Calculated properties

## Na₂SnGe [P1]
r²SCAN results
density ρ: 3.77 g/cc
cohesive energy of the solid: 2.49 eV atom⁻¹
total DOS at the Fermi energy: 0.03 per eV per atom

## Li3MgCd2P3 [P3m1]
r²SCAN results
volume: 18.5 Å³ per atom

## K₂FeH₆ [P3̄m1], no spin
r²SCAN results
formation enthalpy: 0.08 eV atom⁻¹

## V₂F₅ [C2/c]
r²SCAN+U+rVV10 results
density ρ: 3.93 g/cc
energy above the convex hull of competing phases: 23 meV/atom
total DOS at the Fermi energy: 0.46 per eV per atom

## cubic perovskite CsCaCl₃ [Pm3̄m]
r²SCAN0 results
net spin moment: 0.00 μB per atom

## Ni₂O₂(OH) [C2/m]
r²SCAN+U results
maximum magnetic moment on an individual atom: 1.67 μB
saturation magnetic polarisation Js: 0.22 T
energy gain of the FM state over the most stable alternative spin configuration: -65 meV per magnetic atom

## Mn₃Co₆Sn₂As [P3̄m1]
r²SCAN results
formation enthalpy: -0.15 eV atom⁻¹

## Sr2PCl [R-3m]
r²SCAN+rVV10 results
net spin moment: 0.00 μB per atom

## Rb2As2Te [P21]
HSE06 results
net spin moment: 0.00 μB per atom

## Li4FeSbO6 [C2]
r²SCAN results
formation enthalpy: -1.99 eV atom⁻¹

## Mn₂Au [C2/c]
r²SCAN results
formation enthalpy: -0.25 eV atom⁻¹

## BaHfN₂ [P4/nmm]
PBE results
density ρ: 7.86 g/cc
energy above the convex hull of competing phases: -123 meV/atom
cohesive energy of the solid: 6.03 eV atom⁻¹